Computed values

Formula	Space group	Case	Functional	Result
Ag2CaCl4	C2/m, #12	same cell size and shape as Ag2CaBr4	PET-OMAD-S (machine-learned potential)	shear modulus (Hill average) 5.98 GPa; Young's modulus (Hill average) 15.22 GPa; Poisson's ratio (Hill average) 0.272; longitudinal speed of sound in a polycrystal 2.417 km/s; transverse speed of sound in a polycrystal 1.352 km/s; elastic Debye temperature 146.1 K
Mo2OsTe4	P-1, #2	-	PET-OMat-S (machine-learned potential)	shear modulus (Hill average) 23.33 GPa; Young's modulus (Hill average) 58.02 GPa; Poisson's ratio (Hill average) 0.244; longitudinal speed of sound in a polycrystal 2.906 km/s; transverse speed of sound in a polycrystal 1.692 km/s; elastic Debye temperature 188.7 K
ScCoBC	Pm, #6	ordered, space group Pm, 100% unlike pairs	MACE-MPA-0 (machine-learned potential)	shear modulus (Hill average) 87.58 GPa; Young's modulus (Hill average) 221.0 GPa; energy relative to the Pmm2 order -65.63 meV/atom; Poisson's ratio (Hill average) 0.262; longitudinal speed of sound in a polycrystal 7.493 km/s; transverse speed of sound in a polycrystal 4.256 km/s
InAl5P2As4	P3m1	-	PET-OMAD-S (machine-learned potential)	shear modulus (Hill average) 34.66 GPa; Young's modulus (Hill average) 89.10 GPa; elastic constant C11 121.6 GPa; elastic constant C12 46.42 GPa; elastic constant C13 37.88 GPa; elastic constant C33 135.4 GPa
Nb5WMn4	P4/mmm, #123	-	PET-OMat-S (machine-learned potential)	shear modulus (Hill average) 78.52 GPa; Young's modulus (Hill average) 209.6 GPa; elastic constant C11 366.3 GPa; elastic constant C12 129.2 GPa; elastic constant C13 136.2 GPa; elastic constant C33 362.5 GPa
La2LuSn2	Immm, #71	-	SevenNet-l3i5 (machine-learned potential)	shear modulus (Hill average) 21.47 GPa; Young's modulus (Hill average) 56.45 GPa; Poisson's ratio (Hill average) 0.315; longitudinal speed of sound in a polycrystal 3.336 km/s; transverse speed of sound in a polycrystal 1.735 km/s; elastic Debye temperature 181.8 K
CuTa2Sb3	P-4m2, #115	-	MACE-MPA-0 (machine-learned potential)	shear modulus (Hill average) 71.94 GPa; Young's modulus (Hill average) 185.3 GPa; elastic constant C11 197.9 GPa; elastic constant C12 121.7 GPa; elastic constant C13 103.6 GPa; elastic constant C33 261.3 GPa
Hf3Zr3GeSi2	P-62m, #189	same cell size and shape as Hf3Ti3GeSi2	PET-OMat-S (machine-learned potential)	shear modulus (Hill average) 69.21 GPa; Young's modulus (Hill average) 186.0 GPa; elastic constant C11 290.2 GPa; elastic constant C12 157.3 GPa; elastic constant C13 166.7 GPa; elastic constant C33 233.6 GPa
Ti3GaC	Pm-3m, #221	-	SevenNet-l3i5 (machine-learned potential)	shear modulus (Hill average) 63.72 GPa; Young's modulus (Hill average) 170.3 GPa; elastic constant C11 330.9 GPa; elastic constant C12 94.81 GPa; elastic constant C44 41.08 GPa; Poisson's ratio (Hill average) 0.336
Cu8AgAu	P2/m, #10	-	SevenNet-0 (machine-learned potential)	shear modulus (Hill average) 35.92 GPa; Young's modulus (Hill average) 99.25 GPa; Poisson's ratio (Hill average) 0.382; longitudinal speed of sound in a polycrystal 4.300 km/s; transverse speed of sound in a polycrystal 1.881 km/s; elastic Debye temperature 266.9 K
CuAgGa2Se4	P1	-	PET-OMAD-S (machine-learned potential)	shear modulus (Hill average) 18.91 GPa; Young's modulus (Hill average) 51.27 GPa; highest zone-centre vibration of the computed cell 279.9 cm⁻¹; energy relative to the I-4 order 45.98 meV/atom; Poisson's ratio (Hill average) 0.356; longitudinal speed of sound in a polycrystal 3.872 km/s
Ag7Cu	R-3m, #166	-	MEAM (force field)	shear modulus (Hill average) 35.40 GPa; Young's modulus (Hill average) 96.25 GPa; elastic constant C11 171.3 GPa; elastic constant C12 88.47 GPa; elastic constant C13 79.54 GPa; elastic constant C33 188.8 GPa
Fe8Co4GaGe3	P-43m	-	SevenNet-l3i5 (machine-learned potential)	shear modulus (Hill average) 28.49 GPa; Young's modulus (Hill average) 80.05 GPa; elastic constant C11 145.0 GPa; elastic constant C12 138.4 GPa; elastic constant C44 79.96 GPa; Poisson's ratio (Hill average) 0.405
Mg2BeCd2HgS6	Pm, #6	-	PET-OMat-S (machine-learned potential)	shear modulus (Hill average) 19.91 GPa; Young's modulus (Hill average) 53.47 GPa; Poisson's ratio (Hill average) 0.343; longitudinal speed of sound in a polycrystal 4.525 km/s; transverse speed of sound in a polycrystal 2.212 km/s; elastic Debye temperature 260.2 K
CrAl12	Im-3, #204	-	SevenNet-l3i5 (machine-learned potential)	shear modulus (Hill average) 31.20 GPa; Young's modulus (Hill average) 84.18 GPa; elastic constant C11 130.4 GPa; elastic constant C12 73.97 GPa; elastic constant C44 33.38 GPa; Poisson's ratio (Hill average) 0.349
Zr6CrAs2	P-62m, #189	-	SevenNet-0 (machine-learned potential)	shear modulus (Hill average) 17.89 GPa; Young's modulus (Hill average) 51.09 GPa; elastic constant C11 161.7 GPa; elastic constant C12 115.4 GPa; elastic constant C13 103.6 GPa; elastic constant C33 120.2 GPa
BeCdHgSe3	Cm	-	PET-MAD-S 1.6 (machine-learned potential)	shear modulus (Hill average) 22.83 GPa; Young's modulus (Hill average) 60.13 GPa; Poisson's ratio (Hill average) 0.317; longitudinal speed of sound in a polycrystal 3.675 km/s; transverse speed of sound in a polycrystal 1.903 km/s; elastic Debye temperature 218.2 K
Cs2TiI3Cl3	Fmm2, #42	-	SevenNet-l3i5+D3(BJ) (machine-learned potential)	shear modulus (Hill average) 4.60 GPa; Young's modulus (Hill average) 12.23 GPa; Poisson's ratio (Hill average) 0.329; longitudinal speed of sound in a polycrystal 2.102 km/s; transverse speed of sound in a polycrystal 1.061 km/s; elastic Debye temperature 107.1 K
Sc4AgCu2Zn	R-3m, #166	-	PET-MAD-S 1.6 (machine-learned potential)	shear modulus (Hill average) 41.03 GPa; Young's modulus (Hill average) 105.0 GPa; elastic constant C11 137.8 GPa; elastic constant C12 52.17 GPa; elastic constant C13 48.00 GPa; elastic constant C33 142.6 GPa
YbI2	Pnma, #62	same cell size and shape as EuI2	DFT (PBEsol)	shear modulus (Hill average) 7.72 GPa; Young's modulus (Hill average) 17.78 GPa; Poisson's ratio (Hill average) 0.152; longitudinal speed of sound in a polycrystal 1.767 km/s; transverse speed of sound in a polycrystal 1.132 km/s; elastic Debye temperature 109.0 K
MnNi5Ga4	P4/mmm, #123	-	PET-OMat-S (machine-learned potential)	shear modulus (Hill average) 35.88 GPa; Young's modulus (Hill average) 99.46 GPa; elastic constant C11 153.5 GPa; elastic constant C12 140.1 GPa; elastic constant C13 139.3 GPa; elastic constant C33 163.8 GPa
RbTlZn2As2	P-3m1, #164	same cell size and shape as RbTlZn2Sb2	PET-OMat-S (machine-learned potential)	shear modulus (Hill average) 13.24 GPa; Young's modulus (Hill average) 29.28 GPa; elastic constant C11 38.71 GPa; elastic constant C12 0.60 GPa; elastic constant C13 3.65 GPa; elastic constant C33 21.17 GPa
Cs2PbZn2S4	C2/m, #12	-	PET-OMat-S (machine-learned potential)	shear modulus (Hill average) 14.98 GPa; Young's modulus (Hill average) 37.78 GPa; Poisson's ratio (Hill average) 0.261; longitudinal speed of sound in a polycrystal 3.137 km/s; transverse speed of sound in a polycrystal 1.784 km/s; elastic Debye temperature 192.8 K
RbGaBiH	P3m1, #156	-	DFT (PBEsol)	shear modulus (Hill average) 13.62 GPa; Young's modulus (Hill average) 34.20 GPa; elastic constant C11 59.76 GPa; elastic constant C12 20.87 GPa; elastic constant C13 11.34 GPa; elastic constant C33 25.51 GPa